HSE06 hybrid DFT run on wurtzite HgTe (P63mc), (10-10) surface, 16.0 Å film finished: ionization energy = 5.23 eV; vs experimental value: HgTe (F-43m): ionisation energy = 5.5 eV (photoelectric threshold)
DFT (PBEsol) run on ordered Ba₀.₅Sr₀.₅O, (112̄0)-oriented film, approximately 8 Å thick, {110} in cubic notation finished: ionization energy = 2.99 eV
vdW-DF-cx run on Sn2SeS3 (P-3m1), sheet, 3 layers finished: ionization energy = 6.41 eV
HSE06@PBE run on NaNbS₂(101̄0) surface (P6₃/mmc, no. 194), 5.9-Å-thick slab finished: ionization energy = 4.32 eV
HSE06@PBE run on Mo₃TeSe₅, 2D sheet (remark: doubtful) finished: ionization energy = 5.45 eV
PBE+D3(BJ) run on HfZrS₂Se₂ (Cm, no. 8), 2D sheet, thickness of 2 layers finished: ionization energy = 5.69 eV
revPBE+D3 run on Cd₂PCl(112̄0) surface (R3m, no. 160), 8.6-Å-thick slab finished: ionization energy = 4.93 eV
revTPSS run on AgInCl₄ (C2/m, no. 12), 2D sheet, thickness of 2 layers finished: ionization energy = 6.59 eV
HSE06@PBE run on InGaP2 (P3m1), (11-20) surface, 4.0 Å film finished: ionization energy = 6.14 eV
revPBE+D3 run on BiSbI₆ (R3, no. 146), 2D sheet, 1-layer-thick film finished: ionization energy = 5.86 eV
PBEsol+D3(BJ) run on argutite (germanium dioxide), (100)-oriented surface, 11.1-Å-thick slab finished: ionization energy = 8.15 eV
HSE06+D3(BJ) run on Al₃Ga₅Te₄Se₂S₂, 2D sheet (remark: doubtful) finished: ionization energy = 6.15 eV
LAK run on K₄ZnP₂(112̄0) surface (R3̄m, no. 166), 5.7-Å-thick slab finished: ionization energy = 2.18 eV
DFT-LDA run on ordered Ga₀.₅Al₀.₅N(100) surface (P4̄m2, no. 115), 4.7-Å-thick slab finished: ionization energy = 5.58 eV
PBE0@PBE run on indium antimonide, (110)-oriented film, around 9 angstroms thick, outermost antimony swapped out for arsenic finished: ionization energy = 5.35 eV
PW91 run on MgCd₂ZnTe₄(010) surface (Cm, no. 8), 11.5-Å-thick slab finished: ionization energy = 5.42 eV
AM05 run on antimony arsenide(112̄0) surface (R3m, no. 160), 8.1-Å-thick slab finished: ionization energy = 4.40 eV
DFT (PBE) run on GeSc2SeTe3 (Imm2), (100) surface, 8.6 Å film finished: ionization energy = 4.55 eV
HSEsol run on B₂NP(112̄0) surface (R3m, no. 160), 7.3-Å-thick slab finished: ionization energy = 5.54 eV
HSE06@PBE run on bismuth selenide(010) surface (Pnma, no. 62), 8.2-Å-thick slab finished: ionization energy = 5.86 eV
PW91 run on Si3N4, (0001) film, about 7 Å thick, with As for the outermost N finished: ionization energy = 5.38 eV
r2SCAN+rVV10 run on SnPtSe₄ (P2/m, no. 10), 2D sheet, 1-layer-thick film finished: ionization energy = 5.77 eV
revTPSS run on CdSnS₂ (R3m, no. 160), 2D sheet, 1-layer-thick film (remark: doubtful) finished: ionization energy = 6.21 eV
PBE+D3(BJ) run on LiF (Fm-3m), (001) surface, 16.0 Å film finished: ionization energy = 7.62 eV; vs experimental value: LiF (Fm-3m): ionisation energy = 12.3 eV (approximate; called work function, vacuum level to valence band top)
r2SCAN+rVV10 run on trigonal tellurium(0001) surface, 6.0-Å-thick slab finished: ionization energy = 5.80 eV; vs experimental value: Te (P3121): ionisation energy = 4.9 eV (photoemission threshold)
HSE06@PBE run on ordered GeS₀.₇₅Se₁.₂₅(100) surface (C2, no. 5), 5.1-Å-thick slab finished: ionization energy = 5.79 eV
DFT (PBEsol) run on ordered Ge₀.₂₅Si₀.₇₅(100) surface (Fmm2, no. 42), 5.8 Å layer with hydrogen surface passivation finished: ionization energy = 5.07 eV
PBE+D3(BJ) run on bulk Janus 3R-MoSSe, 2D sheet, thickness of 3 layers (remark: doubtful) finished: ionization energy = 5.74 eV
SCAN run on B1 sodium bromide(110) surface, 4.3-Å-thick slab finished: ionization energy = 6.58 eV
r2SCAN meta-GGA run on SrPbCl₄, (112̄0)-oriented film, thickness ≈ 8 Å, indexed as {110} in the underlying cubic cell, Ge substituted for the outermost Pb finished: ionization energy = 6.69 eV
PBE+D3 run on Sb₂Se₂Te (R3m, no. 160), 2D sheet, thickness of 3 layers (remark: doubtful) finished: ionization energy = 5.48 eV
r2SCAN+D4 run on Sb3GaSeS3Te2 (Cm), sheet, 2 layers (remark: doubtful) finished: ionization energy = 5.78 eV